Calculated properties

crystal; symmetry; system; theory; remark; energy of formation [eV]
MnPd3; P63/mmc; neutral Pd-on-Mn antisite, 24-atom cell, Pd-rich; PBEsol; -; -0.01
trigonal ordered Mg0.25Cd0.125Zn0.625O; No. 156; neutral Zn self-interstitial, relative to the pure elements, supercell of 48 atoms; r2SCAN+D3(BJ)+SOC; doubtful: it includes the strain energy of another functional's geometry; 1.19
monoclinic YSc4AlN6; No. 12; neutral Sc vacancy (site 2 of 2), relative to the pure elements, supercell of 36 atoms; HSE06; doubtful: it includes the strain energy of another functional's geometry; 10.74
tetragonal Sc2MoO6; No. 136; neutral Mo vacancy, relative to the pure elements, supercell of 36 atoms; PBEsol; doubtful; 13.20